1. CaO6Pt3 (space group C2/m): r²SCAN share of the positive part of the expansion at 300 K that modes with a negative Grüneisen parameter cancel, by r2SCAN 2 %, mean linear thermal expansion at 300 K in the full quasi-harmonic approximation by r2SCAN 6.6 10⁻⁶/K
2. O2PdZn (space group P4_2/mmc): r²SCAN share of the positive part of the expansion at 300 K that modes with a negative Grüneisen parameter cancel, by r2SCAN 31 %
3. AlO4Ta (space group Pbcn): r²SCAN share of the positive part of the expansion at 300 K that modes with a negative Grüneisen parameter cancel, by r2SCAN 3 %, mean linear thermal expansion at 300 K in the full quasi-harmonic approximation by r2SCAN 4.4 10⁻⁶/K
4. MnGeO4 (space group P2/c): r²SCAN share of the positive part of the expansion at 300 K that modes with a negative Grüneisen parameter cancel, by r2SCAN 0.00 %, mean linear thermal expansion at 300 K in the full quasi-harmonic approximation by r2SCAN 5.6 10⁻⁶/K
5. O8Sn3Zr (space group P2/c): r²SCAN share of the positive part of the expansion at 300 K that modes with a negative Grüneisen parameter cancel, by r2SCAN 11 %, mean linear thermal expansion at 300 K in the full quasi-harmonic approximation by r2SCAN 3.5 10⁻⁶/K
6. BBeGaO4 (space group I-4): r²SCAN share of the positive part of the expansion at 300 K that modes with a negative Grüneisen parameter cancel, by r2SCAN 4 %, mean linear thermal expansion at 300 K in the full quasi-harmonic approximation by r2SCAN 3.4 10⁻⁶/K
7. N2NbY (space group R3m): r²SCAN share of the positive part of the expansion at 300 K that modes with a negative Grüneisen parameter cancel, by r2SCAN 0.00 %, mean linear thermal expansion at 300 K in the full quasi-harmonic approximation by r2SCAN 5.6 10⁻⁶/K
8. Os11IrSi12 (space group P1): r²SCAN share of the positive part of the expansion at 300 K that modes with a negative Grüneisen parameter cancel, by r2SCAN 1 %, mean linear thermal expansion at 300 K in the full quasi-harmonic approximation by r2SCAN 3.8 10⁻⁶/K
9. LaNi12 (space group I4/mmm): r²SCAN share of the positive part of the expansion at 300 K that modes with a negative Grüneisen parameter cancel, by r2SCAN 0.00 %, mean linear thermal expansion at 300 K in the full quasi-harmonic approximation by r2SCAN 12.8 10⁻⁶/K
10. post-titanite CaGe2O5: r²SCAN share of the positive part of the expansion at 300 K that modes with a negative Grüneisen parameter cancel, by r2SCAN 0.00 %, mean linear thermal expansion at 300 K in the full quasi-harmonic approximation by r2SCAN 7.2 10⁻⁶/K
11. LuAlO3 (space group Pnma): r²SCAN share of the positive part of the expansion at 300 K that modes with a negative Grüneisen parameter cancel, by r2SCAN 0.00 %, mean linear thermal expansion at 300 K in the full quasi-harmonic approximation by r2SCAN 7.3 10⁻⁶/K
12. CaIr6Si4 (space group P-6m2): r²SCAN share of the positive part of the expansion at 300 K that modes with a negative Grüneisen parameter cancel, by r2SCAN 0.00 %, mean linear thermal expansion at 300 K in the full quasi-harmonic approximation by r2SCAN 7.2 10⁻⁶/K
13. Co3Ga16Y4 (space group P4/mmm): r²SCAN share of the positive part of the expansion at 300 K that modes with a negative Grüneisen parameter cancel, by r2SCAN 0.00 %, mean linear thermal expansion at 300 K in the full quasi-harmonic approximation by r2SCAN 13.7 10⁻⁶/K